According to DD-r2SCANH, tetragonal ordered Mg0.4Zn0.6O in I4/mmm (+3% biaxial strain parallel to (001)) has a calculated band-gap energy of 4.11 eV. Measurements on Mg0.4Zn0.6O (alloy, wurtzite, P63mc) find an optical gap of 4.35 eV (film, 298 K, direct-gap plot, excitonic edge, barrier layer, optical transmittance).
According to HISS, trigonal ZrVBr6 in P-31m has a maximum atom-resolved spin moment of 2.630 Bohr magnetons.
At the r2SCAN+D3(BJ) level, rhombohedral HfSeH2 in R-3m (-3% biaxial strain parallel to (0001)) shows a strain energy per atom of 19.70 meV per atom and an average in-plane stress (tensile positive) of -8.768 GPa.
According to r2SCAN, rhombohedral GaB4P5 in R3m has a volume of 13.2 Å³ per atom.
According to LDA, TaVAsP in Imm2 has a D(E) averaged from about 0.2 eV below to about 0.2 eV above EF of 0.205 states/eV per atom and a mean carrier speed at the Fermi energy of 2.785 10⁵ m/s.
According to PBEsol, rhombohedral ZrTeH2 in R3m has a bulk modulus B of 94 GPa.
At the TPSS level, tetragonal WPt2Ni in I4/mmm shows a volume of 14.1 Å³ per atom.
According to PBEsol, tetragonal HfScIn in P4/nmm has a formation energy of -0.23 eV/atom.
At the r2SCAN level, rhombohedral ordered NiSe0.25Te0.75 in R3m shows a lowest optical phonon frequency at Γ (imaginary shown as negative) of 19.55 cm-1.
At the r2SCAN+SOC level, Mg5ZnTe6 in P-31m shows an E_mix (ref. MgTe and ZnTe, both P63/mmc) of 12.21 meV per atom.
At the MACE-MPA-0 (machine-learned potential) level, monoclinic Ca3Zr2TiN6 in C2/m shows a volume of 12.9 Å³ per atom.
At the PBEsol level, orthorhombic NbCu in Cmcm shows a calculated band-gap energy of 0.00 eV.
At the r2SCAN level, tetragonal Al3PSb2 in I-4m2 (+1% biaxial strain parallel to (110)) shows a lattice constant a of 4.204 Å, a c of 17.99 Å, a density of 3.712 g/cm3, an average distance from each atom to its closest neighbor of 2.554 Å, a minimum first-shell distance around Al of 2.461 Å and a longest center-to-vertex distance in the Al coordination polyhedron of 2.648 Å.
At the r2SCAN level, ErMnIr4 in F-43m (on the lattice of ErMnCo4) shows a calculated band-gap energy of 0.00 eV.
According to PBEsol, orthorhombic Ta4Au in Fmmm (remark: without LO-TO splitting) has a highest Γ-point phonon frequency of 162 cm-1.
According to r2SCAN, tetragonal La2Mn2O3S2 in I4/mmm (with the lattice vectors of La2Fe2O3S2) has a net magnetic moment μ of 1.11 μB per atom.
According to PBEsol, hexagonal Ti2MoB6 in P6/mmm has a lowest optical phonon frequency at Γ (imaginary shown as negative) of 259.9 cm-1, a phonon-limited basal-plane resistivity at 300 K of 11.63 μΩ·cm, a c-axis electron-phonon resistivity at 300 K of 11.66 μΩ·cm, an e-ph coupling constant of 0.487 and a conduction-electron mean free path at 300 K of 9.047 nm.
At the evGW0@r2SCAN level, orthorhombic ordered Sn0.25Si0.75 in Pmmn (-0.75% biaxial strain parallel to (010)) shows a calculated band-gap energy of 0.80 eV.
According to Stillinger-Weber (force field), HgZn3SeTe3 in R3m (at 1 GPa) has a lowest optical phonon frequency at Γ (imaginary shown as negative) of 35.61 cm-1.
According to r2SCAN, orthorhombic Al3B2As5 in Imm2 has a volume of 18.9 Å³ per atom.
According to r2SCAN, rhombohedral CsVCl6 in R-3 (remark: doubtful) has a conduction-band effective mass of 2.74 mₑ.
At the PBEsol level, cubic HfGe5N8 in F-43m shows a volume of 10.6 Å³ per atom.
According to r2SCAN, tetragonal Y3PdAg2 in P4/mmm (under 0.5 GPa) has a lowest optical phonon frequency at Γ (imaginary shown as negative) of 58.15 cm-1.
At the r2SCAN+rVV10 level, orthorhombic NaSnI3 in Cmc21 shows a formation energy of -1.12 eV/atom.
According to r2SCAN, rhombohedral ZrRuSi2 in R-3m (remark: without LO-TO splitting) has a highest Γ-point phonon frequency of 383 cm-1.
According to PET-MAD-S 1.6 (machine-learned potential), tetragonal Rb2NbSeBrCl4 in I4mm has a formation energy of -1.75 eV/atom.
According to PET-OMAD-S (machine-learned potential), orthorhombic Mg3S2Se in Immm has a volume of 18.3 Å³ per atom.
According to HSE06, monoclinic B2Al2NP3 in C2 has an average distance from P to its 2 nearest neighbors of 2.017 Å.
According to PBEsol, cubic MgTiNi4 in F-43m has a D(E) averaged from about 0.2 eV below to about 0.2 eV above EF of 0.714 states/eV per atom, a shear modulus (VRH average) of 83.80 GPa, a VRH-averaged elastic modulus E of 216.6 GPa, an elastic stiffness coefficient c11 of 256.0 GPa, an elastic stiffness coefficient c12 of 132.7 GPa and an elastic stiffness coefficient c44 of 102.9 GPa.
At the PBEsol level, rhombohedral InGaZnO4 in R3m (+1% biaxial strain parallel to (10-10)) shows a volume of 11.8 Å³ per atom.
According to AM05, cubic MgAl in Pm-3m has a D(E) averaged from about 0.2 eV below to about 0.2 eV above EF of 0.363 states/eV per atom and a mean carrier speed at the Fermi energy of 13.14 10⁵ m/s.
At the SevenNet-l3i5+D3(BJ) (machine-learned potential) level, monoclinic Be2Zn4S2TeSe3 in C2 shows a volume of 20.6 Å³ per atom.